Simulation summary

We ran vdW-DF-C09 on La2ScGaO6 [Fm-3m] and found that its calculated smallest direct gap is 3.132 eV.
We ran CHGNet 0.3.0+D3(BJ) (machine-learned potential) on magnesium silver phosphide (MgAgP) [#62] (-1.5% (001) biaxial strain) and found that its volume is 16.7 Å³ per atom.